Calculated properties

crystal, space group, functional, n(F 2p) per atom summed over filled states, F 2p-band center vs. VBM (occupied states) [eV]
CsBaCoF6, Imma, r2SCAN+U, 5.7, -1.82